Calculated properties

formula  symmetry  theory  size of the largest magnetic moment inside any niobium atomic sphere [Bohr magnetons]
4H-niobium(IV) selenide  P-6m2, No. 187  HSE06  0.59